crystal, space group, case, functional, remark, result
Hf2Ge, I4/mcm, "Fe substituting for Ge, 1 in 8", GGA-PBEsol, -, DOS within ~0.4 eV of EF 0.750 states/eV per atom
TiVRuSn (110), F-43m, 6.7 Å film, MACE-MPA-0 (machine-learned potential), -, surface energy per unit area 1.76 J m⁻²
Hf3SnO8, P2, -, OFR2, doubtful: it includes the strain energy of another functional's geometry, SnO2–HfO2 mixing energy (Pbcn endmembers as reference) 9.626 meV/atom
HgC4N2H4Br2 (100), C2/m, 6.0 Å film, GGA-PBEsol, -, computed VBM–CBM gap 1.74 eV
Ta4AlC3, P63/mmc, "Fe substituting for Ta (3-fold site), 4.17% Fe", HSE, -, DOS within ~0.4 eV of EF 0.225 states/eV per atom
Co2Pt3Cu3, R3m, -, MACE-MPA-0 (machine-learned potential), -, heat of formation 0.08 eV/atom
ZnC4H4O4, C2, "N(C) (3-fold site), 1 in 16", GGA-PBEsol, -, net spin magnetic moment per cell 1 μ_B; largest atomic spin magnetic moment 0.303 μ_B
Pt4Pd5Zn4 (110), I4/m, 20.5 Å film, HSE, -, work function Φ 4.90 eV
Cs5CuSb2 (11-20), R-3m, 12.7 Å film, HSE, -, surface energy per unit area 0.20 J m⁻²
15R-SiC, -, "Ir(Si) (site 2 of 5), 1 in 20", GGA-PBEsol, -, substitution energy E_sub 4.57 eV
NbPd4, I4/m, "V(Pd) (q = 0), 40-atom cell, Nb-rich", r²SCAN+SOC, doubtful: it includes the strain energy of another functional's geometry, defect formation energy 1.27 eV
HfZrSi2O8, I-4m2, -, HSE, -, a 6.588 Å; unit-cell edge length c 5.959 Å; crystallographic density Dx 5.829 g/cm³; nearest-neighbor distance averaged over all atoms 1.705 Å; mean bond length at the Hf site for 8-fold coordination 2.183 Å
Nb2Te3, P21/m, -, HSE, -, computed VBM–CBM gap 0.00 eV
ZrAuIn, -, "slab model of the (10-10) surface, about 12 Å thick (on the ordered crystal's own axes), with Pd for the outermost Au", GGA-PBEsol, -, work function Φ 3.87 eV
YFe4Ge2 (100), P42/mnm, 7.1 Å film, GGA-PBEsol, -, surface energy per unit area 2.06 J m⁻²
MnPdTe, R3m, "Fe substituting for Mn, 1 in 8", PBEsol+DMFT, -, largest long-lived d-shell local moment in the paramagnetic state 4.184 μ_B; largest instantaneous d-shell magnetic moment 4.242 μ_B
La5CoSn, P4/mmm, -, vdW-DF-C09, -, DOS within ~0.4 eV of EF 1.188 states/eV per atom
ordered Ge0.5625Si0.4375, R3m, -, GFN1-xTB (tight binding), -, computed ε(lowest unoccupied) − ε(highest occupied) 0.020 eV
CdHg2SSe2, Cmc21, "(100) surface, 12.8 Å film", Stillinger-Weber (force field), -, surface energy per unit area 0.55 J m⁻²
MgZrO3 (10-11), R-3, 8.8 Å film, r²SCAN+D3(BJ)-ATM, -, valence band maximum below the vacuum level 6.58 eV
ScAg2GaS4, I-4, "V(Sc) (q = 0), 32-atom cell", HSE, -, computed maximum gap around the Fermi energy 2.496 eV; computed ε(lowest unoccupied) − ε(highest occupied) 0.000 eV
MgVO3, Cmcm, "Fe(V), 1 in 8", r²SCAN, -, substitution energy E_sub 4.04 eV
SrBiSe2F, P4/nmm, -, vdW-DF-C09, -, electron effective mass m* 0.13 m0
NbCo, P63/mmc, "(10-10) surface, 4.3 Å film", r²SCAN, doubtful, work function Φ 4.20 eV